Computed values

Formula & Space group & Case & Functional & Remark & Result \\
\hline
CaGe2O5 & P-1 & Sr substituting for Ca, 1 in 4 & DFT-r2SCAN & - & unit cell dimension a 5.465 Å; lattice parameter b 5.561 Å; c lattice constant 6.893 Å; average distance from the dopant site to its 8 nearest neighbors 2.560 Å; change in average atomic volume 1.522 % \\
ZnZrHfMg & P4mm, #99 & (110) surface, 6.5 Å slab & r2SCAN+SOC & - & work function Φ 3.7 eV \\
CoGe2 & C2/m, #12 & (100) surface, 14.4 Å slab & SOGGA & doubtful: it includes the strain energy of another functional's geometry & specific surface energy 1.4 J/m² \\
Sn3Cu2Au & R-3, #148 & - & DFT-PBEsol & - & ΔHf -0.1 eV atom⁻¹ \\
Y3Pt8Cu & Cm & neutral Pt vacancy (site 3 of 4), 36-atom cell, from the pure elements & PET-MAD-S 1.6 (machine-learned potential) & - & formation enthalpy 2.2 eV \\
Ni3PdTi3P4 & Pm, #6 & - & DFT-r2SCAN & - & ΔHf -1.0 eV atom⁻¹ \\
Zr6PS9Te2 & - & sheet, close pair & DFT-PBEsol & doubtful & electron affinity 5.1 eV \\
Ag6AuPd & P-6m2, #187 & zinc on the gold site, 1-in-6 replacement & DFT-HSE06 & - & ΔE_sub 0.0 eV \\
Ba2Pd4SbBi3 & C222, #21 & platinum on the palladium site (site 2 of 3), 1-in-12 replacement & PET-OMat-S (machine-learned potential) & - & ΔE_sub 0.2 eV \\
Co8Nb2TaTi & P-4m2, #115 & neutral missing niobium atom, 24 atoms per supercell, pure elements as reference & DFT-PBEsol & - & formation enthalpy 2.8 eV \\
InZnY2 & Fm-3m, #225 & (110) surface, 12.8 Å slab & DFT-HSE06 & - & work function Φ 3.7 eV \\
Ca2Ga2O5 & Ima2 & Sb substituting for Ca, 1 in 8 & DFT (LDA) & - & calculated width of the largest electronic gap close to EF 2.099 eV; calculated energy separation between the highest filled and lowest empty states 0.000 eV \\
NiTiSc & P-62m, #189 & (10-10) surface, 3.6 Å slab & DFT-HSE06 & doubtful: it includes the strain energy of another functional's geometry & specific surface energy 1.8 J/m² \\
IrCa2Si & R3m, #160 & neutral missing calcium atom (site 2 of 2), periodic cell with 28 atoms & DFT-HSE06 & - & DOS within ~0.4 eV of EF 0.594 states/eV per atom \\
Fe3Co2Ga & C2/m & - & v2-sregTM & - & DOS within ~0.4 eV of EF 0.746 states/eV per atom; electron spin polarization in an energy window around EF -49.36 %; largest atomic spin magnetic moment 2.613 μ_B \\
MoTaO4 & I4_1md, #109 & (110) surface, 7.3 Å slab & DFT-r2SCAN & - & specific surface energy 1.4 J/m² \\